WSe2, recoiling W atom, 2H polytype, bonded to 6 Se, 150-atom cell at 0 K, at r2SCAN+rVV10's lattice, kicked along [1 -0.71 -0.29 -0.73], 24° from pointing at a bonded neighbour, on a line that passes 1.0 Å from the Se atom 2.3 Å ahead / r2SCAN molecular dynamics / greatest kinetic energy of any other atom (after a recoil of 29.7 eV) 12.7 eV / greatest kinetic energy of any other atom (after a recoil of 32.6 eV) 14.1 eV / greatest kinetic energy of any other atom (after a recoil of 35.7 eV) 15.5 eV
hydroxylated monoclinic HfO2(-111), with 2.3 terminal OH, 2.3 bridging OH and 2.3 H2O per nm², one impact of a neutral 50 eV Ar atom, incident along the normal, aimed at a point 0.1 Å from the highest Hf atom, on a line that passes 1.78 Å from O 1.0 Å below the top and 0.10 Å from Hf 2.1 Å below the top, slab at 0 K, depths below the host's highest atom, negative above it / r2SCAN molecular dynamics (remark: the pseudopotentials make the closest collision's repulsion too high; the total energy wasn't well conserved; one trajectory, not a mean) / gain in potential energy (at 419.8 fs) 12.55 eV
gas-phase reaction between Pt(acac)2 and SiCl₄ that forms Pt(acac)Cl and SiCl₃OC(CH₃)(CHC(CH₃)(O)), acac: acetylacetonate / PW6B95-D3(BJ)//ωB97X-D3(BJ) (remark: not checked against measurements) / transition-state enthalpy at 298 K (relative to the separated reactants, singlet path, step 2 of 2) 68.3 kJ/mol
uncoated rutile-phase GeO₂(110), ordered monolayer of the alcohol C8H18O (R-OH → RO* + H*, R = octyl, H* on a surface anion), 2.8 molecules per square nanometre, with 1 in the computational cell / BEEF-vdW on rev-vdW-DF2 geometries (remark: not checked against measurements; sensitive to the slab's thickness) / reaction energy per molecule (from the uncoated surface and the gas, negative if favourable) -1.58 eV
W(110)/w-Al₀.₆₇Sc₀.₃₃N(0001)/W(110) capacitor in short circuit, 8 cation planes thick, ordered alloy with zigzag chains of the rarer cation, bcc W strained to fit the film, abrupt single-domain model, with 1/3 N added for each outermost cation at its top interface, polarized toward the top interface / r2SCAN+rVV10 (remark: not checked against measurements) / out-of-plane polarization in the film's middle as a share of the bulk's 103 %
MoSi2 (space group I4/mmm), antisite disorder, long-range order parameter 0.90, where 1 is ordered and 0 random, begun with parallel moments, atoms at rest, averaged over directions / LDA + Kubo-Greenwood on PBEsol geometries (remark: not checked against measurements; the true value may be far higher, owing to localization; the host has few or slow carriers, so it may be off severalfold; relaxed without spin) / residual resistivity of one spin channel alone (spin parallel to the starting moments) 840 μΩ cm / residual resistivity of one spin channel alone (spin antiparallel to the starting moments) 840 μΩ cm
loss of one H atom from adsorbed CCCHO to the Rh(100) surface, leaving CCCO* and H* / rev-vdW-DF2 / C-H distance in the transition state (breaking bond) 1.41 Å / magnitude of the transition state's imaginary frequency (rigid slab) 462 cm-1 / net Bader charge on the adsorbate in the transition state -0.60 e / zero-point correction to the forward barrier -0.19 eV
dissociation step Zn(C₂H₅)₂(ad) → Zn(C₂H₅)(ad) + C₂H₅(ad) on Mo(110) precovered with 3.6 × 10¹⁴ C₂H₅/cm², supercell area of 1.12 nm² / r2SCAN+rVV10//rev-vdW-DF2 (remark: the same calculation in rev-vdW-DF2 missed its lab check on clean surfaces' barriers; the layer rearranges into a higher form than its reference, and a lower one may exist; an adsorbed state may be short-lived) / activation barrier from the adsorbed reactant 0.10 eV